Computed values

When the (010) surface plane of O4SbTl [P2/c] is calculated with DFT (r2SCAN), the surface energy γ is 0.62 J m⁻².
We ran DFT (r2SCAN) on Ga3Hg5La2 [Cmmm] and found that its theoretical band gap is 0.00 eV.
We ran r2SCAN+rVV10 on Tl6Cd2Br3Cl7 [Pm] and found that its crystallographic density Dx is 6.27 g/cm³, its decomposition energy (negative if stable) is 32 meV atom⁻¹ and its cohesive energy Ec is 2.88 eV/atom.
When LiLu3Cu2S6 [P31m] is calculated with an optimally tuned hybrid (PBE-based), the optimally tuned short-range exact-exchange fraction is 34.2 % and the ⟨r²⟩ − ⟨r⟩² of the Wannier function used for tuning is 2.18 Å².